Calculated properties

We ran LAK on Nb substituting for Mo in WMoO6 (P4mm) (1 in 4) (remark: doubtful: it includes the strain energy of another functional's geometry) and found that its energy of substitution is -0.17 eV.

We ran PBEsol on Ti2ZrNbSi8 (Cm) and found that its density of states within about 0.4 eV of the Fermi energy is 0.339 states/eV per atom.

When RhCu (P-6m2) is calculated with r2SCAN (remark: doubtful), the spin polarization near the Fermi level is -48.33 % and the maximum atom-resolved spin moment is 0.566 μB.

When a nitrogen-for-oxygen substitution (site 6 of 6) in WHfO5 (Pmm2) (doped with 10% nitrogen) is calculated with B3LYP (remark: doubtful: the moment doesn't fit the electron count, so bands are partly filled on this k-mesh), the calculated gap between the highest occupied and lowest unoccupied levels is 0.000 eV, the net μ_spin per cell is 1.129 μB and the maximum atom-resolved spin moment is 0.656 μB.

We ran PBE on a gold-for-calcium substitution in MgCaF4 (I41md) (site fraction 1/4) and found that its net μ_spin per cell is 1 μB and its maximum atom-resolved spin moment is 0.638 μB.

When PbSeO3 (P21/m) is calculated with PBEsol, the formation enthalpy is -1.10 eV atom⁻¹. When it is measured, the formation enthalpy is -127.3 kcal/mol (298 K).

We ran optB88-vdW on an ultrathin sheet of ordered W0.5Mo0.5S2 (Pm) (layer count 2) (remark: doubtful) and found that its valence band maximum below the vacuum level is 5.64 eV.

When V2CdMnO7 (C2) is calculated with r2SCAN (remark: not the ground state), the modulus of rigidity (Hill average) is 30.81 GPa, the VRH Young's modulus is 83.39 GPa, the highest Γ-point phonon frequency of the simulation cell is 882.6 cm⁻¹, the maximum atom-resolved spin moment is 4.045 μB, the ΔE_mix vs. C2/m Mn2V2O7 and C2/m Cd2V2O7 is 1.793 meV/atom and the Poisson's ratio from the Hill-averaged bulk and shear moduli is 0.353.

When the (10-10) surface of ZrTi2N3 (P-3m1) (8.0 Å film) is calculated with PBE, the workfunction is 4.02 eV.

When ordered In0.5Ga0.5Sb (P3m1) is calculated with PBE, the min. optical phonon freq. at Γ (imag. as negative) is 32.78 cm⁻¹.

When an ultrathin sheet of BiSb3Se2Te4 (Cm) (layer count 2) is calculated with PBE+D3(BJ), the calculated energy band gap is 0.40 eV.

When HfZrTa2Se8 (P2/m) is calculated with rev-vdW-DF2, the formation enthalpy is -1.05 eV atom⁻¹.

When the (010) surface plane of ordered Hf0.5Ti0.5Si (P21/m) (5.6-Å-thick slab) is calculated with PBE, the E_surf is 1.83 J/m².

We ran PBEsol+D3 on AlBN2 (P3m1) (at a (0001) biaxial strain of -1%) and found that its calculated largest E_g near the Fermi energy is 3.864 eV and its calculated gap between the highest occupied and lowest unoccupied levels is 3.864 eV.

We ran r2SCAN on Bi2Pt2ScY (P-4m2) and found that its a-axis length is 4.665 Å and its c is 6.602 Å.

When the (10-10) surface plane of MgZn2-type Ru2Zr (13.3-Å-thick slab) is calculated with r2SCAN, the workfunction is 3.84 eV.

We ran PBEsol on Li4Cd2SiGeO8 (Pm) and found that its a-axis length is 5.102 Å, its length of lattice vector b is 6.534 Å and its c is 5.420 Å.

We ran HSE06@PBE on the (110) surface plane of zinc-blende Si0.5Ge0.5 (F-43m) (hydrogen-terminated film, 3.9 Å thick) and found that its calculated energy band gap is 2.86 eV. Measurements on Si0.5Ge0.5 (alloy, amorphous) find an optical gap of 1.43 eV (film, hydrogenated a-Si,Ge:H, about 50 at.% Ge, magnetron sputtered, Tauc plot).

When the (111) surface of L12 PdCu3 (Pm-3m) (8.6 Å film) is calculated with WC (remark: doubtful: it includes the strain energy of another functional's geometry), the E_surf is 1.58 J/m².

When a neutral hydrogen interstitial defect in ordered In0.5Al0.5GaO3 (P1) (30-atom host supercell) is calculated with r2SCAN, the maximum host-atom displacement is 0.249 Å.

When the (0001) surface plane of D019 Co3W (P63/mmc) (6.1-Å-thick slab) is calculated with PET-OMat-S (machine-learned potential), the E_surf is 2.67 J/m².

When HgMnSeTe (P3m1) is calculated with rev-vdW-DF2 (remark: not the ground state), the density of states within about 0.2 eV of the Fermi energy is 0.283 states/eV per atom, the mean magnitude of the group velocity on the Fermi surface is 2.143 10⁵ m/s, the spin polarization near the Fermi level is -44.27 % and the maximum atom-resolved spin moment is 4.161 μB.

We ran PBEsol on a sheet of Sb4SeS5 (remark: doubtful) and found that its valence band maximum below the vacuum level is 5.84 eV.

When alpha-trisilicon tetranitride is calculated with r2SCAN+rVV10 (remark: doubtful: it includes the strain energy of another functional's geometry), the formation enthalpy is -1.38 eV atom⁻¹. In experiments on Si3N4 (P31c), the formation enthalpy is -850.9 kJ/mol (α).